First-principles data

montroydite (mercury monoxide), +1.5% uniaxial strain along [100] by rev-vdW-DF2 -> electron effective mass 1.24 m₀
Ir3Si (space group No. 140), -3% biaxial strain in the (110) plane by LAK (remark: doubtful: the average over energy may be far from the value at the Fermi level itself, and can even change the other way) -> density of states N(E) averaged over approximately E_F ± 0.2 eV 0.531 states/eV per atom
Co2B (space group I4/mcm), -0.5% uniaxial strain along [110] by PBEsol+DMFT -> maximum long-time d-shell magnetic moment in the paramagnetic phase 0.440 μB, maximum instantaneous local moment of a d shell 1.483 μB, quasiparticle mass enhancement 1.742
PbGe3Se2Te2 (space group No. 42) by r2SCAN meta-GGA (remark: doubtful) -> hole effective mass (harmonic mean over directions) 0.131 m₀
Fe7Mn3 (space group P3m1), +2.25% shear strain between [0001] and [11-20] by r2SCAN meta-GGA -> density of states N(E) averaged over approximately E_F ± 0.2 eV 1.194 states/eV per atom, elastic strain energy 2.690 meV per atom, shear stress 3.784 GPa
C6H4BClF3NO2 (space group No. 15) by SevenNet-0+D3(BJ) (machine-learned potential) -> formation energy -0.81 eV atom⁻¹
MgIn (space group No. 12) by vdW-DF-cx -> density of states N(E) averaged over approximately E_F ± 0.2 eV 0.421 states/eV per atom
Pt2Pb3 (space group P-3m1) by HSE06 hybrid DFT -> density of states N(E) averaged over approximately E_F ± 0.2 eV 0.420 states/eV per atom
Mo2Co5NiAl4 (space group No. 139) by DFT (PBEsol) -> formation energy -0.41 eV atom⁻¹
InZrCu4 (space group No. 216) by PET-OMAD-S (machine-learned potential) -> compression modulus 128 GPa
MgHfPtZn (space group No. 131), +3.6% biaxial strain in the (001) plane, other dimensions held by DFT (PBEsol) -> calculated bandgap 0.00 eV
Li2TaO3 (space group No. 15) by DFT-LDA -> density of states N(E) averaged over approximately E_F ± 0.4 eV 0.309 states/eV per atom
Zr2Ti2MoC4 (space group No. 8) by r2SCAN meta-GGA -> shortest C–neighbor distance in the first coordination shell 2.035 Å, longest C bond length in the first coordination shell 2.340 Å
Fe2Mn3Pt (space group No. 164), -3.6% biaxial strain in the (0001) plane by DFT-LDA -> calculated bandgap 0.00 eV
MgGaScSe2STe (space group P1) by r2SCAN meta-GGA -> calculated bandgap 1.52 eV
V2Sn2S3Se5 (space group P3m1), no spin by rev-vdW-DF2 -> length of lattice vector a 3.561 Å, lattice constant c 23.82 Å, ρ_calc 5.271 g cm⁻³, mean nearest-neighbour (NN) spacing 2.557 Å
SrLaAsSe (space group No. 5) by PET-MAD-S 1.6+D3(BJ) (machine-learned potential) -> G_VRH 35.48 GPa, isotropic Young's modulus in the Voigt–Reuss–Hill (VRH) scheme 86.72 GPa, frequency of the highest optical mode at Γ in the computed cell 171.8 cm⁻¹, energy per atom referenced to the R3m atomic arrangement 10.05 meV per atom, Poisson's ratio (Hill) 0.222, longitudinal acoustic velocity (polycrystalline average) 4.327 km/s
CuSbF6 (cuprous hexafluoroantimonate) (space group No. 225) by r2SCAN meta-GGA (remark: doubtful) -> mean nearest-neighbour (NN) spacing 1.964 Å
CaCdGe2As4 (space group No. 1) by r2SCAN meta-GGA -> V/N 25.3 A^3/atom
K2PtBr6 (dipotassium hexabromoplatinate) (space group No. 128), +2.25% biaxial strain in the (001) plane, other dimensions held by DFT (PBEsol) -> mean nearest-neighbour (NN) spacing 2.689 Å, shortest Br–neighbor distance in the first coordination shell 2.475 Å, longest Br bond length in the first coordination shell 2.477 Å
Pb4SSeTe2 (space group No. 69) by GFN1-xTB (tight binding) -> compression modulus 99 GPa
SrPt2O6 (space group No. 162) by TM -> V/N 14.1 A^3/atom
PbOsF6 (space group No. 166) by SevenNet-0 (machine-learned potential) -> formation energy -1.89 eV atom⁻¹
USbAsO6, sheet, +3% biaxial strain in its plane by MGGAC -> calculated min. direct gap 2.113 eV